DFT results

According to r²SCAN, Fe5B2 (iron boride) (Cmmm) has a B–B nearest-neighbor distance of 1.76 Å, a minimum iron–boron bond distance d_min of 2.14 Å and a Fe–Fe nearest-neighbor distance of 2.48 Å.
At the r²SCAN level, La3Al2Ge4 (lanthanum aluminum germanide) (C2/m) shows a minimum aluminum–germanium bond distance d_min of 2.51 Å and a minimum lanthanum–germanium bond distance d_min of 3.09 Å.
At the r2SCAN+rVV10 level, CsRbAl2I8 (R-3) shows a minimum aluminum–iodine bond distance d_min of 2.54 Å, a minimum rubidium–iodine bond distance d_min of 3.65 Å and a minimum cesium–iodine bond distance d_min of 4.02 Å.
At the r²SCAN level, LuNpOP (Pmc21) shows a minimum lutetium–oxygen bond distance d_min of 2.17 Å, a minimum neptunium–oxygen bond distance d_min of 2.35 Å and a minimum lutetium–phosphorus bond distance d_min of 2.65 Å.